DFT results

- ordered Zr0.5Ti0.5Te2 [P2/m, #10], under biaxial strain of -1.2% in the (100) plane: r2SCAN+D3(BJ) (remark: doubtful: the average over energy may be far from the value at the Fermi level itself, and can even change the other way) density of states N(E) averaged over approximately EF ± 0.2 eV 0.302 states/eV per atom
- V4WC4N [R-3m]: mBEEF density of states N(E) averaged over approximately EF ± 0.2 eV 0.503 states/eV per atom